| Compound | Symmetry | Method | Mean atomic volume [Å^3/atom] |
|---|---|---|---|
| hexagonal Ni3AuCu2 | P6/mmm, no. 191 | GGA-PBEsol | 13.7 |